Task: estimate the HSE06-D3(BJ)//r2SCAN+rVV10 result for the reaction Mo(cht)(CO)3 → Mo(cht)(CO)2* + CO (Mo(cht)(CO)3 = tricarbonyl(cycloheptatriene)molybdenum) at a full inhibitor layer of bis(dimethylamino)dimethylsilane (bound by SiMe2(NMe2)2 + H* → SiC4H12N* + C2H7N; 2.1 per nm²) on a-SiO$_{2}$ with an OH site density of 4.1 sites/nm² (lateral cell area: 1.45 nm²) (remark: not checked against measurements; an unconfirmed saddle; one patch of a glass that a learned potential made; other bonds change too; the slab has a lower form).
Answer: E$_{TS}$ relative to the separated reactants 1.53 eV, surface reaction barrier starting from the adsorbed state 2.41 eV and ΔE$_{TS}$ = E$_{TS}$(with inhibitor) − E$_{TS}$(without inhibitor), best site on each surface 0.96 eV